Simulation summary

At the LDA level, AlCoGe (P4/nmm) (remark: doubtful: it includes the strain energy of another functional's geometry) shows a formation energy of -0.40 eV per atom.